Simulation summary

Q: What does r2SCAN meta-GGA give for Cs2Sr(TeO3)2 in R-3m?
A: The electron effective mass mn* (density of states) is 6.4 m0, the conduction-band effective DOS at 300 K is 4.1e+20 cm^-3, the CB1–CB2 separation is 0.31 eV, the effective mass (holes) is 4.5 m0, the valence-band density-of-states effective mass is 8.5 m0 and the effective density of states for holes at T = 300 K is 6.3e+20 cm^-3.

Task: estimate the r2SCAN meta-GGA result for GdPtF7 in P21/c.
Answer: electron effective mass mn* (density of states) 8.9 m0, conduction-band effective DOS at 300 K 6.6e+20 cm^-3, spacing of the two lowest conduction bands in the spin channel of the CBM 0.00 eV, effective mass (holes) 8.8 m0, valence-band density-of-states effective mass 15 m0 and effective density of states for holes at T = 300 K 1.4e+21 cm^-3

Q: What does r2SCAN meta-GGA give for SrFeOS in P2_1/m?
A: The electron effective mass mn* (density of states) is 1.4 m0, the conduction-band effective DOS at 300 K is 4.2e+19 cm^-3, the spacing of the two lowest conduction bands in the spin channel of the CBM is 0.15 eV, the effective mass (holes) is 8.0 m0, the valence-band density-of-states effective mass is 16 m0 and the effective density of states for holes at T = 300 K is 1.7e+21 cm^-3.

Q: What does r²SCAN+rVV10 give for C13H15ClN2O in P2_1?
A: The electron effective mass mn* (density of states) is 3.9 m0, the conduction-band effective DOS at 300 K is 2e+20 cm^-3, the CB1–CB2 separation is 0.16 eV, the effective mass (holes) is 11 m0, the valence-band density-of-states effective mass is 7.7 m0 and the effective density of states for holes at T = 300 K is 5.4e+20 cm^-3.